unsupported (011) nanosheet comprising 8 cationic layers of orthorhombic Pca21-ZrO2, polar c axis, 1×2 supercell, 1 OH⁻ adsorbed on the positive surface and as many H⁺ on the negative surface per 76 Å² cell / r2SCAN on r2SCAN+rVV10 geometries (remark: not checked against measurements; includes the effect of the field from its faces' net charge) / surface excess energy per unit area relative to the parent crystal and gaseous H2O at 0 K, averaged over both sides 1.345 J/m² / relative energy ΔE taking the bulk m-phase (P21/c) and isolated H2O at 0 K as zero 446.8 meV per cation
unsupported (111) nanosheet comprising 5 cationic layers of orthorhombic Pca21-HfO2, polar axis along c, each face with 1 extra O in peroxide form per 45 Å² surface cell / PBEsol on r2SCAN+rVV10 geometries (remark: not checked against measurements; includes the effect of the field from its faces' net charge) / surface excess energy per unit area relative to the parent crystal and gaseous O2 at 0 K, averaged over both sides 1.446 J/m² / relative energy ΔE taking the bulk m-phase (P21/c) and isolated O2 at 0 K as zero 465.5 meV per cation / E_ads per O bound as peroxide (vs. bare film + O2, negative if favorable) 0.068 eV